When the reaction Al(Me-amd)(CH3)* → Al(CH3)* + Me-amd* on Rh(111) (Me-amd: N,N'-dimethylacetamidinate) is calculated with harmonic transition-state theory on rev-vdW-DF2 (remark: this method missed its lab check on barriers), the log10(k_f/s⁻¹) at 200 °C is 8.9, the log10(k_f/s⁻¹) at 300 °C is 9.7, the log10(k_f/s⁻¹) at 400 °C is 10.4 and the log10(k_rev/s⁻¹) at 300 °C, per site at unit coverages is 10.6.
When the reaction NHN* → N2* + H* on Ir(111) is calculated with harmonic transition-state theory on rev-vdW-DF2 (remark: this method missed its lab check on barriers; the saddle is mainly another motion than the bond's breaking), the log10(k_f/s⁻¹) at 200 °C is 7.1, the log10(k_f/s⁻¹) at 300 °C is 8.3, the log10(k_f/s⁻¹) at 400 °C is 9.1 and the log10(k_rev/s⁻¹) at 300 °C, per site at unit coverages is -2.4.
When CHCCHCHCC(ads) → CCCHCHCC(ads) + H(ads) on the Mo(110) surface is calculated with harmonic transition-state theory on RPBE//rev-vdW-DF2, the log10(k_f/s⁻¹) at 200 °C is 1.5, the log10(k_f/s⁻¹) at 300 °C is 3.6, the log10(k_f/s⁻¹) at 400 °C is 5.0 and the log10(k_rev/s⁻¹) at 300 °C, per site at unit coverages is 3.4.
When the reaction CNH* → NH* + C* on N-terminated ε-TaN(10-11) is calculated with harmonic transition-state theory on RPBE//rev-vdW-DF2, the log10(k_f/s⁻¹) at 200 °C is -1.4, the log10(k_f/s⁻¹) at 300 °C is 1.1, the log10(k_f/s⁻¹) at 400 °C is 3.0 and the log10(k_rev/s⁻¹) at 300 °C, per site at unit coverages is -5.3.
We ran harmonic transition-state theory on rev-vdW-DF2 on the reaction Ru(C2H5)Cp(CO)2* → Ru(C2H4)Cp(CO)2* + H* on Ru(0001) precovered with 1.9 (Cp) per nm² (1.59 nm² cell) (remark: this method missed its lab check on clean surfaces' barriers; may be too fast, as any rise to the separated fragments isn't counted) and found that its log10(k_f/s⁻¹) at 200 °C is 4.8, its log10(k_f/s⁻¹) at 300 °C is 6.2, its log10(k_f/s⁻¹) at 400 °C is 7.3 and its log10(s_r) at 300 °C, with s_r the reactive sticking coefficient without blocking by the layer is 0.0.
We ran harmonic transition-state theory on optB88-vdW//rev-vdW-DF2 on the reaction Ru(CH3NC(CH3)NCH2)(Me-amd)* → Ru(Me-amd)* + CH3NC(CH3)NCH2* on Ru/Si-terminated CsCl-type RuSi(110) (Me-amd: N,N'-dimethylacetamidinate) (remark: the same calculation in rev-vdW-DF2 missed its lab check on barriers; no saddle, and the path may rise further) and found that its log10(k_f/s⁻¹) at 200 °C is 3.6, its log10(k_f/s⁻¹) at 300 °C is 5.1, its log10(k_f/s⁻¹) at 400 °C is 6.2 and its log10(k_rev/s⁻¹) at 300 °C, per site at unit coverages is 6.6.
We ran harmonic transition-state theory on optB88-vdW//rev-vdW-DF2 on the decomposition of HCN* into CN* and H* over Si/Ti-terminated TiSi2(131) in the C54 phase (lattice constants ordered a < b < c) (remark: the same calculation in rev-vdW-DF2 missed its lab check on barriers; the surface itself rearranges) and found that its log10(k_f/s⁻¹) at 200 °C is 6.0, its log10(k_f/s⁻¹) at 300 °C is 7.4 and its log10(k_f/s⁻¹) at 400 °C is 8.3.
When the reaction CoO(Me-amd)* → Co(Me-amd)* + O* on Co(0001) (Me-amd: N,N'-dimethylacetamidinate) is calculated with harmonic transition-state theory on RPBE//rev-vdW-DF2, the log10(k_f/s⁻¹) at 200 °C is -0.2, the log10(k_f/s⁻¹) at 300 °C is 2.0, the log10(k_f/s⁻¹) at 400 °C is 3.5 and the log10(k_rev/s⁻¹) at 300 °C, per site at unit coverages is 2.6.
We ran harmonic transition-state theory on RPBE//rev-vdW-DF2 on the elementary step *Ta(N(CH3)2)4 → *Ta(N(CH3)2)3 + *N(CH3)2 over the Al-terminated Al3Ta (110) facet (remark: the barrier may be too low, as DFT didn't follow the whole path) and found that its log10(k_f/s⁻¹) at 200 °C is 8.1, its log10(k_f/s⁻¹) at 300 °C is 9.0, its log10(k_f/s⁻¹) at 400 °C is 9.6 and its log10(k_rev/s⁻¹) at 300 °C, per site at unit coverages is -4.5.
We ran harmonic transition-state theory on r2SCAN+rVV10//rev-vdW-DF2 on the step in which adsorbed NH3 and adsorbed O react to give adsorbed NH2 and adsorbed OH on Co/Si-terminated CoSi2(110) (remark: the same calculation in rev-vdW-DF2 missed its lab check on barriers; the saddle has no imaginary mode on a rigid slab) and found that its base-10 logarithm of the per-site forward rate constant in s⁻¹ at 200 °C and unit coverages is 5.1, its base-10 logarithm of the per-site forward rate constant in s⁻¹ at 300 °C and unit coverages is 6.4, its base-10 logarithm of the per-site forward rate constant in s⁻¹ at 400 °C and unit coverages is 7.3 and its log10(k_rev/s⁻¹) at 300 °C, per site at unit coverages is 8.5.
We ran harmonic transition-state theory on optB88-vdW//rev-vdW-DF2 on surface decomposition of SiCl3F* to SiCl3* + F* on the Si termination of NiSi2(111) (remark: the same calculation in rev-vdW-DF2 missed its lab check on barriers; only an estimate, as no saddle converged) and found that its log10(k_f/s⁻¹) at 200 °C is 3.6, its log10(k_f/s⁻¹) at 300 °C is 5.1, its log10(k_f/s⁻¹) at 400 °C is 6.1, its log10(k_rev/s⁻¹) at 300 °C, per site at unit coverages is -2.0 and its log10 of the reaction probability per incident gas molecule at 300 °C is -7.0.
When SiF2I* ⟶ SiF2* + I* at the Si-terminated (011) facet of PtSi (lattice constants b < a < c) is calculated with harmonic transition-state theory on optB88-vdW//rev-vdW-DF2 (remark: the same calculation in rev-vdW-DF2 missed its lab check on barriers), the log10(k_f/s⁻¹) at 200 °C is 11.5, the log10(k_f/s⁻¹) at 300 °C is 11.7, the log10(k_f/s⁻¹) at 400 °C is 11.8 and the log10(k_rev/s⁻¹) at 300 °C, per site at unit coverages is 8.1.
We ran harmonic transition-state theory on r2SCAN+rVV10//rev-vdW-DF2 on the step in which adsorbed Ti(NH2)I3 and adsorbed H react to give adsorbed Ti(NH2)I2 and adsorbed HI on N/Ti-terminated TiN(100) (remark: the same calculation in rev-vdW-DF2 missed its lab check on barriers; only an estimate, as no saddle converged) and found that its base-10 logarithm of the per-site forward rate constant in s⁻¹ at 200 °C and unit coverages is -9.0, its base-10 logarithm of the per-site forward rate constant in s⁻¹ at 300 °C and unit coverages is -5.0, its base-10 logarithm of the per-site forward rate constant in s⁻¹ at 400 °C and unit coverages is -2.2 and its log10(k_rev/s⁻¹) at 300 °C, per site at unit coverages is 13.0.
When the reaction CH3N(C)CH2CO* → CH3N(C)CH2* + CO* on Ni(111) is calculated with harmonic transition-state theory on rev-vdW-DF2 (remark: this method missed its lab check on barriers), the log10(k_f/s⁻¹) at 200 °C is 6.9, the log10(k_f/s⁻¹) at 300 °C is 8.2, the log10(k_f/s⁻¹) at 400 °C is 9.0 and the log10(k_rev/s⁻¹) at 300 °C, per site at unit coverages is 3.8.
When surface decomposition of SiF4* to SiF3* + F* on the Si termination of Mo3Si(110) is calculated with harmonic transition-state theory on RPBE//rev-vdW-DF2 (remark: the reactant is unbound in this method, so this means little), the log10(k_f/s⁻¹) at 200 °C is 0.7, the log10(k_f/s⁻¹) at 300 °C is 2.6 and the log10(k_f/s⁻¹) at 400 °C is 4.0.
When *CH3CCH2 → *CH2CCH2 + *H on the Al/Ir-terminated IrAl(110) facet is calculated with harmonic transition-state theory on rev-vdW-DF2 (remark: this method missed its lab check on barriers), the log10(k_f/s⁻¹) at 200 °C is 6.2, the log10(k_f/s⁻¹) at 300 °C is 7.3, the log10(k_f/s⁻¹) at 400 °C is 8.1 and the log10(k_rev/s⁻¹) at 300 °C, per site at unit coverages is 5.8.